First-principles data

Pt2AuAg8 (C2/m) by PET-OMat-S (machine-learned potential) => formation energy -0.02 eV per atom
Ba₂MgSr (P4mm, no. 99) by DFT-HSE06 (remark: doubtful: it includes the strain energy of another functional's geometry) => formation energy -0.01 eV per atom
Bi₂O₈SiSr (P3̄, no. 147) by DFT-PBEsol => formation energy -1.54 eV per atom
GeSiTa₄ (P4/mcc, no. 124) by r²SCAN+SOC (remark: doubtful: it includes the strain energy of another functional's geometry) => formation energy -0.49 eV per atom
BaCo₂Rh₂Sn₄Sr (Imma, no. 74) by r²SCAN+rVV10 => formation energy -0.37 eV per atom
F₆Rb₂Rh (P3̄m1, no. 164) by DFT-HSE06 (remark: doubtful: it includes the strain energy of another functional's geometry) => formation energy -2.35 eV per atom
FeK₂O₆Ru (R3̄m, no. 166) by DFT-PBEsol => formation energy -1.29 eV per atom
GePb₃S₈Se₂Sn₈Te₂ (Cm, no. 8) by DFT-r2SCAN => formation energy -0.41 eV per atom
CdMg₂S₄Zn (Cm, no. 8) by DFT-HSE06 => formation energy -1.19 eV per atom
TiVW (P4/nmm, no. 129) by DFT-HSE06 (remark: doubtful: it includes the strain energy of another functional's geometry) => formation energy 0.05 eV per atom
scheelite hafnium germanate by MACE-MPA-0 (machine-learned potential) => formation energy -2.78 eV per atom
C₇Ta₆Ti (R3̄m, no. 166) by DFT-HSE06 => formation energy -0.80 eV per atom
Cr₇Nb₆ (R3̄m, no. 166) by DFT-HSE06 (remark: doubtful: it includes the strain energy of another functional's geometry) => formation energy 0.61 eV per atom
In₆Sn₇ (R3̄m, no. 166) by MACE-MPA-0 (machine-learned potential) => formation energy 0.06 eV per atom
IrB (iridium monoboride) (Pnma, no. 62) by DFT (LDA) (remark: doubtful: it includes the strain energy of another functional's geometry) => formation energy -0.26 eV per atom
Pd4Te (Fdd2) by optPBE-vdW (remark: doubtful: it includes the strain energy of another functional's geometry) => formation energy -0.14 eV per atom
AlInGa4Te3S3 (Cm) by rev-vdW-DF2 => formation energy -0.52 eV per atom
InGa2Al2P5 (Cm) by DFT-HSE06 => formation energy -0.56 eV per atom
rutile MoO2 (P42/mnm) by DFT-HSE06 (remark: doubtful: it includes the strain energy of another functional's geometry) => formation energy -1.85 eV per atom; vs experimental value: formation enthalpy = -130 kcal/mol (tetragonal, TiO2 type, 298 K)
Al₄Cu₄La₃ (I4̄3m, no. 217) by DFT-r2SCAN (remark: doubtful: it includes the strain energy of another functional's geometry) => formation energy -0.35 eV per atom
Hf₂OS₅Zr₂ (Cm, no. 8) by DFT-PBEsol => formation energy -1.90 eV per atom
As₅Fr₄Sb (Cm, no. 8) by PET-MAD-S 1.6 (machine-learned potential) => formation energy -0.47 eV per atom
BaHfS₃ (barium hafnium sulfide) (Cmcm, no. 63) by DFT-PBEsol => formation energy -1.82 eV per atom
Li₂ZnGeO₄ (lithium zinc germanate) (Pmn2₁, no. 31) by DFT-r2SCAN => formation energy -2.04 eV per atom